Simulation summary

Compound, Symmetry, Theory, Result, expt.
Bi2SF4, P-3m1, r2SCAN+rVV10, crystal density 6.54 g/cc; energy above the lowest-energy combination of other phases 336 meV atom⁻¹; cohesion energy 3.48 eV atom⁻¹, -
Pt9Co2, I4/mmm, r2SCAN, crystal density 19.37 g/cc; energy above the lowest-energy combination of other phases 29 meV atom⁻¹; cohesion energy 5.58 eV atom⁻¹; DOS(EF) 1.06 per eV per atom, -
TiHfMnLaO6, P2/c, r2SCAN, crystal density 7.00 g/cc; energy above the lowest-energy combination of other phases 101 meV atom⁻¹; cohesion energy 6.76 eV atom⁻¹, -
Th2LaKTe4, R-3m, r2SCAN, crystal density 6.88 g/cc; cohesion energy 4.68 eV atom⁻¹; DOS(EF) 0.565 per eV per atom, -
PbNbTa, P4/nmm, r2SCAN, crystal density 12.52 g/cc; energy above the lowest-energy combination of other phases 164 meV atom⁻¹; cohesion energy 5.58 eV atom⁻¹; DOS(EF) 0.77 per eV per atom, -
AlLaSi, I41md, r2SCAN, crystal density 4.68 g/cc; energy above the lowest-energy combination of other phases -56 meV atom⁻¹; cohesion energy 4.81 eV atom⁻¹; DOS(EF) 0.11 per eV per atom, -
Ni3Ge2Sb, Cmcm, r2SCAN, crystal density 8.25 g/cc; cohesion energy 4.26 eV atom⁻¹; DOS(EF) 0.482 per eV per atom, -
Al2Cu, Fddd, r2SCAN, crystal density 4.50 g/cc; energy above the lowest-energy combination of other phases 62 meV atom⁻¹; cohesion energy 3.84 eV atom⁻¹; DOS(EF) 0.30 per eV per atom, "Al2Cu (θ, I4/mcm): density 4.36 g/cm³"